{"compound": "Ag13Al2Ga11O26", "space_group": "P-1", "system": "close pair", "method": "r2SCAN+SOC", "remark": "doubtful: it includes the strain energy of another functional's geometry", "pair interaction energy (negative = attractive) [eV]": -0.014}
{"compound": "Ge7SbSi16", "space_group": "C2/m, No. 12", "system": "close dopant pair", "method": "MS-PBEl", "remark": "doubtful: it includes the strain energy of another functional's geometry", "pair interaction energy (negative = attractive) [eV]": 0.101}